First-principles data

## CoIr4Rh5 (P4/mmm)
DFT-r2SCAN results
number of electrons in occupied 3d states per Co atom: 7.6
band center ε_3d − EF of occupied Co states: -2.98 eV
number of electrons in occupied 4d states per Rh atom: 8.2
band center ε_4d − EF of occupied Rh states: -3.33 eV
number of electrons in occupied 5d states per Ir atom: 7.8
band center ε_5d − EF of occupied Ir states: -3.70 eV